First-principles data

Calculations on a neutral Ge-on-Ag antisite in AgMg2BaGe (No. 107) (25 atoms/cell) with vdW-DF3-opt2 yield an average DOS within approximately ±0.4 eV of the Fermi level of 0.391 states/eV per atom.
With r²SCAN+SOC, we obtain for a neutral Pt-on-Ge antisite (site 2 of 3) in InPt3Sr2Ge4 (No. 115) (30 atoms/cell) an average DOS within approximately ±0.4 eV of the Fermi level of 0.402 states/eV per atom.
With GGA-PBEsol, we obtain for N on the O site in PdSc3O (No. 63) (1 of 6 replaced) an average DOS within approximately ±0.4 eV of the Fermi level of 0.807 states/eV per atom.
With r²SCAN, we obtain for RuCuCo2Al4 (I4/mmm) an average DOS within approximately ±0.4 eV of the Fermi level of 0.351 states/eV per atom.
Calculations on P on the S site (site 3 of 3) in Sc2Ge3S3Te3 (No. 160) (16.7% P-doped) with rVV10 yield an average DOS within approximately ±0.4 eV of the Fermi level of 0.350 states/eV per atom.
Calculations on C on the Se site in 2Ha-tantalum(IV) selenide (1 of 16 replaced) with HSE06+D3(BJ) (remark: doubtful: the cells may differ in a second way, such as a distortion that only some of them made, so their differences needn't come from the stated change) yield an average DOS within approximately ±0.4 eV of the Fermi level of 0.349 states/eV per atom.
With DFT-LDA, we obtain for tetragonal CuSrO2 an average DOS within approximately ±0.4 eV of the Fermi level of 0.217 states/eV per atom.
With HSE, we obtain for Cl substituting for Se (site 1 of 2) in Y8C3NSe4 (R-3m) (1 in 8) an average DOS within approximately ±0.4 eV of the Fermi level of 0.186 states/eV per atom.
With r²SCAN+SOC, we obtain for a neutral Bi-on-Sc antisite (next to 1 As, 2 Bi and 3 Sb) in Sc4AsSb2Bi (No. 10) (32 atoms/cell) an average DOS within approximately ±0.4 eV of the Fermi level of 0.190 states/eV per atom.
Calculations on Ge on the Bi site in a sheet of BiZnCu (1 of 8 replaced) with r²SCAN yield an average DOS within approximately ±0.4 eV of the Fermi level of 0.262 states/eV per atom.
Calculations on TaMoN (P4/nmm) with LAK yield an average DOS within approximately ±0.4 eV of the Fermi level of 0.260 states/eV per atom.
Calculations on GaIr3Y2 (No. 194) with r²SCAN+SOC yield an average DOS within approximately ±0.4 eV of the Fermi level of 0.623 states/eV per atom.